[r2SCAN+D3(BJ)] Zr2Ti3RuN6 (010) (C2/m), 13.8 Å slab: work function = 2.97 eV
[DFT-r2SCAN] Pd4Au2Cu5 (001) (C2/m), 11.6 Å slab: work function = 4.68 eV
[DFT-PBEsol] HfV2B6 (10-10) (P6/mmm), 13.7 Å slab: work function = 5.35 eV
[BEEF-vdW] SrCuMnSe3 (010) (P21/m), 5.9 Å slab: work function = 4.14 eV